Simulation summary

| formula | space group | system | theory | result |
|---|---|---|---|---|
| tetragonal TiPd2Zn(110) surface | P4/mmm | 4.6-Å-thick slab | GGA-PBEsol | electronic density of states near the Fermi level (within about 0.2 eV) 0.684 states/eV per atom |
| NbC | F-43m | - | GGA-PBEsol | electronic density of states near the Fermi level (within about 0.2 eV) 0.494 states/eV per atom; Fermi-surface average of v_F 5.388 10⁵ m/s |